Task: estimate the OFR2 result for tetragonal FeI₄ (space group I-42m).
Answer: magnetic moment per atom 0.80 μB per atom

Q: What does PBEsol+SOC give for tetragonal Ge₂Ni₂Np (space group P4/mmm) (+1.5% uniaxial strain along [001], other dimensions held)?
A: The magnetic moment per atom is 0.01 μB per atom.

Task: estimate the PBEsol+SOC result for CrMg2AuN (space group P4/mmm) (remark: not the ground state).
Answer: magnetic moment per atom 0.48 μB per atom

Task: estimate the RPA@r2SCAN result for hexagonal GeRu (space group P6₃/mmc) (started as NiAs type).
Answer: formation energy per atom -0.10 eV per atom